DFT results

Task: estimate the DD-PBE0 on HSE06 geometries result for a complex of Mg replacing Si and a C antisite on the Si site in 4H-SiC (4H polytype, charge -1, spin 1/2, on the quasi-cubic site of Si and the quasi-cubic site of Si, about C1 symmetry, nucleus: C with 1 C at 1.67 Å and 3 Si at 1.92 to 1.94 Å, 2.5 Å from the atom with the most spin).
Answer: isotropic ¹³C hyperfine coupling constant 35.8 MHz, dipolar ¹³C hyperfine coupling constant T (A∥ = a_iso + 2T) 7.97 MHz and atomic spin population (Voronoi partitioning) 0.070 electrons

Task: estimate the PBEsol on HSE06 geometries result for Pd on C's site in C in Fd-3m (charge +1, spin 1/2, about C3v symmetry, nucleus: C with 3 C at 1.49 Å and 1 Pd at 1.86 Å, with the most spin).
Answer: isotropic ¹³C hyperfine coupling constant 37.7 MHz, dipolar ¹³C hyperfine coupling constant T (A∥ = a_iso + 2T) 47.7 MHz and atomic spin population (Voronoi partitioning) 0.374 electrons